{"formula": "V_O + F near the interface of a-HfO2 on a-In3GaZn2O8", "case": "in the amorphous HfO2, 0.1 Å away from interface 1", "xc": "HSE06", "remark": "one site in one model; shallow levels aren't counted", "stable charge across the gap of amorphous In3GaZn2O8 [e]": 1}
{"formula": "near-interfacial V_O in an amorphous Al2O3/In3GaZn2O8 bilayer, both layers amorphous", "case": "interface 2, depth 4.2 Å into a-In3GaZn2O8, 3 indium neighbors", "xc": "TASK", "remark": "one site in one model; shallow levels aren't counted; the defect moves or rebonds away from this site; a lower structure may be missing", "stable charge across the gap of amorphous In3GaZn2O8 [e]": 2}